Simulation summary

Ca3Sn2O7 in Cmc2_1, #36 was studied in r²SCAN with the gap of HSE06, with independent particles, where its film k at 248 nm equals 0.12 and its film refractive index at 248 nm equals 2.22.
The (130) surface of TlFe2Cl6 in C2/c was studied in DFT (r2SCAN), where its specific surface energy equals 0.08 J m⁻².
Within DFT (r2SCAN), double perovskite Ca2InTaO6 is found to have a high-frequency relative permittivity of 4.16, a frequency of the lowest Γ-point optical mode of 86 cm⁻¹, a highest zone-centre vibrational frequency including the LO shift of 794 cm⁻¹, a lowest polar phonon frequency of 95 cm⁻¹ and a zero-frequency birefringence of 0.99.
LiMnVO4 in Cmcm (temperature: 300, mass of: Li, mass: 63.5) was studied in Boltzmann equation in r²SCAN+U, with Li's mass set to 63.5, where its mean relative phonon linewidth at room temperature (BTE, r2SCAN+U, one element's mass changed) equals 4.05 %, its off-diagonal fraction of the phonon thermal conductivity at room temperature in an r2SCAN+U BTE calculation with the mass of one atomic species changed equals 11.59 %, its 4ph share of the total scattering rate of heat-carrying phonons at room temperature (r2SCAN+U phonon BTE, mass substitution on one element) equals 11.5 % and its phonon MFP at 50% κL accumulation at room temperature from the r2SCAN+U BTE with the atomic mass of one element modified equals 20.3 nm.
Within DFT (r2SCAN), Sr2CuO2Cl in R-3m, #166 is found to have a bulk elastic modulus of 56 GPa.
Ba2Ru3O8 in C2/m, #12 was studied in hybrid DFT (HSE06), where its calculated energy band gap equals 1.93 eV.
Within DFT (r2SCAN), CuGaSiSe4 in I-4, #82 is found to have a r2SCAN phonon thermal conductivity in the a direction at room temperature from Boltzmann transport theory of 6.40 W/(m·K), a r2SCAN lattice thermal conductivity κL in the b direction at room temperature from the phonon Boltzmann equation of 6.40 W/(m·K), a κL along c at room temperature (r2SCAN-BTE) of 8.98 W/(m·K), a MFP below which phonons contribute 50% of κ_lat at room temperature (r²SCAN, BTE) of 125.2 nm, a directionally averaged lattice thermal conductivity κl at room temperature for a monoisotopic composition (Peierls–Boltzmann equation, r2SCAN) of 7.39 W/(m·K) and a 4ph scattering rate Γ_4ph normalised by the total rate for heat-carrying modes at room temperature (BTE with r2SCAN force constants) of 10.0 %.
Within DFT (r2SCAN), CsNb4O5F in P4/mmm, #123 is found to have a majority-minus-minority spin polarisation of the current of 0.00 %, an ωp,min over all directions of 0.68 eV, a largest principal value of the plasma frequency tensor of 3.06 eV, a resistivity × mean free path (ρλ) of 36.8 10⁻¹⁶ Ω m², a resistivity–mean free path product along the most favorable axis of 25.4 10⁻¹⁶ Ω m² and a (ρλ)_max (worst axis) of 353.1 10⁻¹⁶ Ω m².